First-principles data

Formula, Symmetry, Case, Functional, Result
intermetallic Ni2AuZn, No. 12, -, PBEsol, density of states within about 0.4 eV of the Fermi level 1.012 states/eV per atom; spin polarisation near the Fermi level -27.36 %; largest spin moment on one atom 0.263 μB
intermetallic In7SnPb, No. 149, -, HSE06, density of states within about 0.4 eV of the Fermi level 0.412 states/eV per atom; highest zone-centre vibration of the computed cell 101.3 cm⁻¹; energy of mixing from In7Sn2 and In7Pb2 in the P-31m structure 1.190 meV/atom
iridium gallium oxide IrGaO4, No. 65, -, PBEsol, density of states within about 0.4 eV of the Fermi level 0.529 states/eV per atom
Hf2ZrSnSe4S4, C2/m, -, rev-vdW-DF2, density of states within about 0.4 eV of the Fermi level 0.199 states/eV per atom
Ru4La4Si3Ge, No. 107, at 1.5 GPa, OFR2, density of states within about 0.4 eV of the Fermi level 0.683 states/eV per atom
intermetallic Ta4NbMo7, No. 139, -, PBEsol, density of states within about 0.4 eV of the Fermi level 0.608 states/eV per atom; shear modulus (Hill average) 101.9 GPa; Young's modulus (Hill average) 269.3 GPa; highest zone-centre vibration of the computed cell 259.3 cm⁻¹; Poisson's ratio (Hill average) 0.321; longitudinal speed of sound in a polycrystal 5.505 km/s
tantalum sulfide Ta3S, No. 223, -, PBEsol, density of states within about 0.4 eV of the Fermi level 0.499 states/eV per atom; highest zone-centre vibration of the computed cell 265.6 cm⁻¹
intermetallic LaPd3Au2, No. 191, -, OFR2, density of states within about 0.4 eV of the Fermi level 0.440 states/eV per atom
intermetallic Y3LuAl4, No. 229, -, PBEsol, density of states within about 0.4 eV of the Fermi level 0.430 states/eV per atom; shear modulus (Hill average) 38.90 GPa; Young's modulus (Hill average) 98.19 GPa; highest zone-centre vibration of the computed cell 288.9 cm⁻¹; energy of mixing from YAl and LuAl in the Pm-3m structure 5.355 meV/atom; Poisson's ratio (Hill average) 0.262
intermetallic V4Ir6AlIn, No. 139, -, HISS, density of states within about 0.4 eV of the Fermi level 0.614 states/eV per atom
lanthanum aluminum indium carbide La6AlInC2, No. 225, -, HSE06, density of states within about 0.4 eV of the Fermi level 0.499 states/eV per atom; shear modulus (Hill average) 42.93 GPa; Young's modulus (Hill average) 103.8 GPa; highest zone-centre vibration of the computed cell 399.2 cm⁻¹; Poisson's ratio (Hill average) 0.209; longitudinal speed of sound in a polycrystal 4.503 km/s
SrMg2AuAg, Fmm2, -, r²SCAN, density of states within about 0.4 eV of the Fermi level 0.477 states/eV per atom; highest zone-centre vibration of the computed cell 273.5 cm⁻¹